First-principles data

According to DFT-r2SCAN, Cr4V3Nb [P4/mmm] has a Bader partial charge averaged over Nb sites of 0.19 e, a Bader partial charge averaged over V sites of 0.47 e and a Bader partial charge averaged over Cr sites of -0.40 e.
According to r2SCAN+rVV10, SrLaO2At [P21/m] has an energy separation between the two highest valence bands of 0.01 eV.